First-principles data

Compound & Symmetry & Case & Method & Remark & Result \\
\hline
cubic scandium sesquioxide & - & Sc-site Ag (AgSc), Wyckoff 8a site, 6-fold coordinated by O, mean neighbour distance 2.12 Å & DD-RSH-CAM & - & shortest Ag–O bond length, q = +2 2.00 angstrom; off-centre displacement of the Ag atom at charge +2 0.00 angstrom; shortest Ag–O bond length, q = +1 2.01 angstrom; off-centre displacement of the Ag atom at charge +1 0.00 angstrom; shortest Ag–O bond length, q = 0 2.17 angstrom; off-centre displacement of the Ag atom at charge 0 0.00 angstrom \\
amorphous In-Zn mixed oxide with a molar In-to-Zn ratio of 1:2 & - & O atom (bonded to 1 In and 2 Zn; 3.76 Å from the defect) at an O vacancy (charge 0; the missing O was bonded to 5 Zn; nearest metals Zn at 1.7 Å, Zn at 1.8 Å, Zn at 2.0 Å, Zn at 2.1 Å and Zn at 2.5 Å) & DFT-r2SCAN & not checked against measurements; a learned potential made the glass; it may ionize in a larger cell; with the core hole its sign may differ & O 1s XPS binding energy shift (initial-state approximation) referenced to the mean of all O sites in the defect-free film -0.40 eV; initial-state contribution to the O 1s binding energy shift, referenced to the same atom with no defect present 0.13 eV \\
P21/c HfO₂ with 6.25% of the cations replaced by Sc and 6.25% by P & - & stress-free, Hf₂₈Sc₂P₂O₆₄ SQS supercell, one configuration & DFT-HSE06 & - & mean static relative permittivity at constant strain 16.9; lowest eigenvalue of the clamped static dielectric tensor 14.2; intermediate principal static dielectric constant (strain-clamped) 16.2; highest principal component of the static clamped-strain permittivity 20.2 \\
low-cristobalite SiO₂(101) with 4.9 single silanol groups per nm², then 1.2 HCl per nm² added & - & recoil ejection of H2O from the surface, 1.63 nm² cell, 0 K, one simulation of a 7.274 eV kick along the outward normal to the whole H₂O unit, which is anchored by 1 O-Si bond and whose O sits 1.40 Å below the top atom & r²SCAN molecular dynamics & may be off, as the trajectory didn't conserve energy well & net spin moment inside the atomic spheres of the H₂O at 6.38 fs 0.00 μB; net spin moment inside the atomic spheres of the H₂O at 13.99 fs 0.00 μB; net spin moment inside the atomic spheres of the H₂O at 24.44 fs 0.00 μB; net spin moment inside the atomic spheres of the H₂O at 39.95 fs 0.00 μB; net spin moment inside the atomic spheres of the H₂O at 56.24 fs 0.00 μB; net spin moment inside the atomic spheres of the H₂O at 76.67 fs 0.00 μB \\
a-InGaZnO₄ (6.9 OH/nm²) & - & band of the O-H stretch of hydrogen-bonded OH bonded to Ga and In (one mode per cell) at the reacting site after the step O-SiH2(NEt2)* + H2O → O-SiH2(OH)* + HNEt2 (earlier: SiH2(NEt2)2 binds at O-H and loses NEt2 as HNEt2), 1.2 nm² supercell & rev-vdW-DF2 & such values missed their lab check in r2SCAN+rVV10; one small patch, and a learned potential made the glass; the product may have lower forms & band position (harmonic approximation) 3063 1/cm \\
aluminium nitride (AlN) & - & complex formed by a N self-interstitial and a N self-interstitial (Nᵢ–Nᵢ), charge -1, spin 1/2, about C1 symmetry, nucleus: N with 4 Al at 1.84 to 2.00 Å, 2.32 Å from the atom with the most spin & DFT-HSE06 & - & atomic p spin population ρp (PAW sphere) 0.068 electrons \\
amorphous-phase Ga₂O₃ & - & O atom (bonded to 3 Ga; 2.81 Å from the defect) at an O vacancy holding one H (charge -1; as H on metal; the missing O was bonded to 3 Ga; nearest metals Ga at 1.9 Å, Ga at 1.9 Å, Ga at 2.0 Å, Ga at 2.6 Å and Ga at 3.2 Å) & DFT-r2SCAN & such values missed their lab check; a learned potential made the glass; metals trap two of the electrons & C_Q(¹⁷O) 5.18 MHz; electric-field-gradient (EFG) asymmetry η 0.45 \\
the reaction CHCHCCH* + O* → CHCCHC* + OH* on Rh(100) & - & - & rev-vdW-DF2 & not checked against measurements & reaction energy at infinite separation of the adsorbed species 0.07 eV \\
fluorinated m-HfO₂(1̄11) slab with 18.3 F atoms per nm² of surface & - & F atom (bonded to Xe, and to Hf of the surface) of intact adsorbed XeF2, adsorbate coverage of 0.76 per nm² & PBEsol ΔSCF on r²SCAN+rVV10 geometries & not checked against measurements; the surface is metastable, as it has a lower form; a bond of the surface opens & F 1s XPS chemical shift referenced to the F atom bonded to Xe in the free XeF₂ molecule 0.77 eV \\
β-Si₃N₄(0001) functionalized with 6.0 NH₂ and 6.0 NH per square nanometer & - & reaction N-H* + N-B(NH2)2* → (N)2B(NH2)* + NH3 (condensation; following N-H* + BCl3 → N-BCl2* + HCl and then N-BCl2* + NH3 → N-BCl(NH2)* + HCl and then N-BCl(NH2)* + NH3 → N-B(NH2)2* + HCl; the grafted B is bonded to one NH of the surface), 1.50 nm² surface cell & r²SCAN+rVV10 & the saddle covers only part of the step & outward dipole moment of the cell at the transition state relative to the unreacted surface 0.26 e Å \\
aluminum(III) oxide (Al₂O₃) & - & knocked-on aluminum atom, structure: corundum, PKA coordination: 6 O, cell: 190 atoms, temperature: 0 K, recoil angle to [0001̄]: ~3°, angle from head-on to a bonded neighbor: 61°, impact parameter: 0.2 Å (Al atom 3.8 Å ahead) & r²SCAN molecular dynamics & - & maximum PKA displacement at a recoil energy of 35.7 eV 2.78 angstrom; maximum PKA displacement at a recoil energy of 42.8 eV 2.89 angstrom; maximum PKA displacement at a recoil energy of 51.4 eV 3.01 angstrom; maximum PKA displacement at a recoil energy of 56.3 eV 3.08 angstrom; maximum PKA displacement at a recoil energy of 61.6 eV 3.14 angstrom \\
hydrogen-covered (111) surface of silicon & - & reaction Cl(g) + H* → HCl(g) (abstraction by a radical) at a surface Si atom, 1.15 nm² surface cell & rev-vdW-DF2//r²SCAN+rVV10 & r2SCAN+rVV10 missed its lab check on barriers; a lower path may exist; a state is metallic, and so sensitive to the k-mesh; other bonds change too; the surface has already gained unpaired spins & reaction barrier with respect to the adsorbed initial state 0.61 eV \\
reaction AlH3(N(CH3)3)* → AlH2(N(CH3)3)* + H* on Mo(110) precovered with 2.3 (Cp) per nm² & - & 1.75 nm² surface supercell & RPBE//rev-vdW-DF2 & - & apparent activation energy relative to the gas-phase reactant -1.63 eV \\
Ag segregated to the Σ3 (112)[11̄0] coherent twin STGB in body-centred cubic W & - & 1.36 at/nm² of solute & RPBE & the same calculation in r2SCAN missed its lab check & segregation energy at the most stable site, relative to the most stable site in bulk W (negative = bound) -0.47 eV \\
N vacancy with added O near the Al₂SiO₅/GaN(0001) interface & - & 1.5 Å from the Al₂SiO₅/Ga-face GaN(0001) interface (interface 1), on the GaN side & TASK & one site in one model; one charge is only metastable; the same calculation in HSE06 missed its lab check & trap energy ET − EV for the +1/0 transition, with respect to the GaN valence band 3.39 eV; trap energy ET − EV for the +1/-1 transition, with respect to the GaN valence band 3.27 eV; trap energy ET − EV for the 0/-1 transition, with respect to the GaN valence band 3.14 eV \\
gas-phase abstraction Ti(N(CH3)2)2Cl2 + SiCl3 → Ti(N(CH3)2)2Cl + SiCl4 & - & - & transition-state theory with Eckart tunneling on r²SCAN-D4//ωB97X-D3(BJ) & not checked against measurements; overstated, as the saddle lies below the reactants & log₁₀ of the second-order rate constant (cm³ molecule⁻¹ s⁻¹) in the infinite-pressure limit at 100 °C -18.0; log₁₀ of the second-order rate constant (cm³ molecule⁻¹ s⁻¹) in the infinite-pressure limit at 200 °C -17.7; log₁₀ of the second-order rate constant (cm³ molecule⁻¹ s⁻¹) in the infinite-pressure limit at 300 °C -17.5; log₁₀ of the second-order rate constant (cm³ molecule⁻¹ s⁻¹) in the infinite-pressure limit at 400 °C -17.3 \\
bare Si(111), with adatoms and rest atoms (2×2) & - & O atom (bonded to H and C, and to Si of the surface) of intact adsorbed EtOH, coverage 0.65 per nm² & HSE06 ΔSCF on r²SCAN+rVV10 geometries & the real surface's full reconstruction is left out & O 1s core-level binding energy (CLBE, from the surface's pre-adsorption vacuum level, aligned to one measured peak) 539.55 eV \\
titanium(III) nitride (TiN) & Fm3̄m, #225 & type-B close-packed step edge with a triangular microfacet on the Ti-terminated (111) face, single-layer height, without reconstruction & RPBE on rescaled PBEsol geometries & the same calculation in r2SCAN+rVV10 missed its lab check; the unreconstructed terrace may be unstable against steps & isolated-ledge energy per unit length extrapolated from vicinal surfaces with 6.0–13.8 Å wide terraces -186.6 meV/Å \\
amorphous-phase In₂O₃ & - & In atom (bonded to 6 O at 2.11 to 2.29 Å), non-defective cell, melt-quench realization 5 & r²SCAN with semicore states & such values missed their lab check, which had only other elements; a learned potential made the glass & ¹¹⁵In NMR quadrupolar coupling parameter C_Q 162 MHz \\
aqueous reaction with reactants H₂O₂ and GeF(OH)₂(GeH₃) and products H₂O and GeF(OH)₂(OGeH₃) & - & pure water as a continuum only, non-dissociated solutes at 1 mol/L & DLPNO-CCSD(T)/CBS//B3LYP-D4 plus ωB97M-V/SMD solvation & checked against only a few measurements & ΔG of reaction (25 °C) -362.3 kJ mol⁻¹ \\
reaction H2* + Cl* → HCl* + H* on Ni-terminated δ-Ni2Si(100) (axes b < a < c) precovered with 5.7 Cl per nm² & - & 1.05 nm² surface supercell & RPBE//rev-vdW-DF2 & an adsorbed state may be short-lived & Ea of the reverse step, with the products adsorbed apart as the reference 0.72 eV \\
extra Pb atom in organosilicate glass (SiCOH) whose bridges are one-quarter CH₂ & - & charge +1, Fermi level at the gap centre, ⟨lowest-energy site⟩ averaged over the simulation cells & HSE06 on r²SCAN geometries & not checked against measurements; the glass is a bond-switching model & solution energy relative to an isolated Pb atom -0.53 eV \\
amorphous Ta2O5 with 4.7 OH per nm² & - & reaction O-H* + O-Zr(C5H5)(NMe2)2* → (O)2Zr(C5H5)(NMe2)* + HNMe2 (later ligand exchange; following O-H* + ZrCp(NMe2)3 → O-Zr(C5H5)(NMe2)2* + HNMe2; the grafted Zr is bonded to one O of the surface; one surface proton has also moved), 1.27 nm² cell & ωB97M-V//r²SCAN+rVV10 & not checked against measurements; one patch of a glass that a learned potential made; the starting surface has a lower form & reaction energy including product desorption -0.22 eV; reaction energy to separated products at the most favourable site found -0.54 eV; reaction energy with products still adsorbed -1.22 eV; ΔE_des of the gaseous product 1.00 eV \\
bare CoSi2(111), ending in a Si-Co-Si trilayer & - & surface Si atom (bonded to 2 Co, and to O and Cl of the adsorbate; 0.7 Å above the adsorbate-free surface's top heavy atom) beside reacted MoOCl4 (split into Cl2MoO (on Co and Si), Cl (on Si) and Cl (on Co and Si)), coverage 0.91 per nm² & r²SCAN+rVV10 & other products may be lower & distance from Si to its nearest bonded Co neighbour 2.24 angstrom; length of the longest silicon–cobalt bond 2.37 angstrom; bond length between surface Si and adsorbate O 1.69 angstrom; bond length between surface Si and adsorbate Cl 2.08 angstrom \\